First-principles data

crystal	symmetry	system	functional	result
BaAlGa	P-6m2	-	PET-MAD-S 1.6 (machine-learned potential)	lowest optical phonon at the zone centre (negative if imaginary) 91.05 cm⁻¹
NbP	I41md, #109	+1.5% (110) biaxial strain, out-of-plane dimension fixed	PBEsol	mean distance to the nearest neighbour 2.531 Å; shortest distance from P to its first shell of neighbours 2.531 Å; longest distance from P to its first shell of neighbours 2.564 Å